First-principles data

At the r2SCAN+U level, ZnNiFe4O8 [F-43m, No. 216] shows a formation energy from the elements of -1.59 eV/atom.
According to r2SCAN0, zircon-type ScAsO4 [I41/amd] has a formation energy from the elements of -2.54 eV/atom.
At the r2SCAN+U level, NiVO4 [C2/m, No. 12] shows a formation energy from the elements of -1.70 eV/atom.
According to DFT-r2SCAN, Pt2GeO6 [Pnnm, No. 58] has a formation energy from the elements of -0.97 eV/atom.
At the r2SCAN+rVV10 level, SrNiTeO6 [P312, No. 149] shows a formation energy from the elements of -1.71 eV/atom.
When Li2SO4 (P21/c) is measured, the formation enthalpy is -343.33 kcal/mol, or -2.1269 eV/atom (β). At the r2SCAN+rVV10 level, monoclinic Li2SO4 shows a formation energy from the elements of -2.07 eV/atom.
At the DFT-r2SCAN level, Sc5Mg4 [I4/mmm, No. 139] shows a formation energy from the elements of 0.01 eV/atom.
At the HSEsol level, CsEr2Ag3Te5 [Cmcm, No. 63] shows a formation energy from the elements of -1.05 eV/atom.